Crystal  Symmetry  Case  Method  Remark  Result
Sc3P2Se  No. 71  -  DFT-PBEsol  -  wavenumber of the lowest-lying optical phonon at the Brillouin zone centre (negative if imaginary) 122.1 cm⁻¹
Cd4Hg2S3TeSe2  Cm  -  HISS  -  calculated Eg 1.06 eV
In2GaAlAs3P  Cm  -  rMS-RPBEl  -  enthalpy of formation -0.32 eV atom⁻¹
Sr2CN2ClBr  No. 8  -  rSCAN  doubtful  orientationally averaged effective hole mass (harmonic average) 1.915 m₀
BeZnPbTe3 (beryllium zinc lead telluride)  No. 9  -  hybrid DFT (HSE06)  -  calculated lowest direct band-gap energy E_dir 2.069 eV
HfSnO4 (hafnium tin oxide)  No. 65  -2.25% (100) biaxial strain, out-of-plane dimension fixed  DFT (r2SCAN)  -  mean nearest-neighbour (NN) spacing 2.039 Å; shortest center-to-vertex distance in the O coordination polyhedron 2.032 Å
TaVB4  Immm  -  DFT (LDA)  doubtful: it includes the strain energy of another functional's geometry  enthalpy of formation -0.73 eV atom⁻¹
Pt3TeSOSe3  No. 8  -  rVV10  -  volume per atom 20.9 Å^3/atom